Q: What does PET-OMat-S (machine-learned potential) give for tetragonal BeCN2 (I-4m2) (+2% uniaxial strain along [001], other dimensions held)?
A: The strain energy per atom is 5.166 meV per atom and the σ_uniaxial (tensile > 0) is 8.626 GPa.

Q: What does r²SCAN give for Cs2KRbAu4Se4 (Imm2) (+1% uniaxial strain along [100])?
A: The strain energy per atom is 0.378 meV per atom and the σ_uniaxial (tensile > 0) is 0.345 GPa.

Q: What does PBEsol give for GaAl2As2Sb (I-4m2) (+1.5% uniaxial strain along [100])?
A: The strain energy per atom is 1.580 meV per atom and the σ_uniaxial (tensile > 0) is 1.374 GPa.

Task: estimate the LDA result for tetragonal KN3 (I4/mcm) (-1% uniaxial strain along [100]).
Answer: strain energy per atom 0.237 meV per atom and σ_uniaxial (tensile > 0) -0.515 GPa

Task: estimate the r²SCAN result for tetragonal InGa2P3 (I-4m2) (+1.2% biaxial strain in the (001) plane).
Answer: strain energy per atom 2.330 meV per atom and mean biaxial stress (tension positive) 1.468 GPa

Q: What does r²SCAN give for cubic Mg3HgS4 (P-43m) (-2.25% uniaxial strain along [001])?
A: The strain energy per atom is 1.087 meV per atom and the σ_uniaxial (tensile > 0) is -0.626 GPa.

Q: What does r²SCAN give for tetragonal Ag2CdSiSe4 (I-42m) (+1% uniaxial strain along [001])?
A: The strain energy per atom is 0.246 meV per atom and the σ_uniaxial (tensile > 0) is 0.310 GPa.

Task: estimate the CHGNet 0.3.0+D3(BJ) (machine-learned potential) result for 2H-ZnS (+2% biaxial strain in the (10-10) plane, other dimensions held).
Answer: strain energy per atom 8.076 meV per atom and mean biaxial stress (tension positive) 3.148 GPa